DFT results

* monoclinic CuNi2O4 in C2/m: DFT (r2SCAN) (remark: the crystal is unstable) energy required to liberate one O2 molecule -1.80 eV per molecule
* Hg2W2O7 in P2/c: DFT (r2SCAN) energy required to liberate one O2 molecule 2.41 eV per molecule, relative mass loss Δm/m0 for the first O2 release step 1.8 %
* LiHgAsO4 in Cmcm: DFT (r2SCAN) (remark: the crystal is unstable) energy required to liberate one O2 molecule 0.11 eV per molecule
* tetragonal Ag6GeO4(SO4) in I41/amd: DFT (r2SCAN) energy required to liberate one O2 molecule 1.02 eV per molecule, relative mass loss Δm/m0 for the first O2 release step 1.5 %
* scheelite-type YAsO4 in I41/a: hybrid DFT (HSE06) (remark: the crystal is unstable) energy required to liberate one O2 molecule 4.49 eV per molecule
* monoclinic HgCd5O6 in C2/m: DFT (r2SCAN) (remark: the crystal is unstable) energy required to liberate one O2 molecule 0.86 eV per molecule
* tetragonal Er2NpO6 in P42/mnm: r2SCAN+U (remark: the crystal is unstable) energy required to liberate one O2 molecule -0.19 eV per molecule
* monoclinic Sr2GaRuO6 in C2/m, species: O2: DFT (r2SCAN) energy required to liberate one O2 molecule 3.63 eV per molecule, relative mass loss Δm/m0 for the first O2 release step 1.8 %
* triclinic Bi17W3O34 in P1, species: O2: DFT (r2SCAN) energy required to liberate one O2 molecule 4.28 eV per molecule, relative mass loss Δm/m0 for the first O2 release step 5.5 %
* TiNb3O6 in R-3: r2SCAN+U energy required to liberate one O2 molecule 9.01 eV per molecule, relative mass loss Δm/m0 for the first O2 release step 5.7 %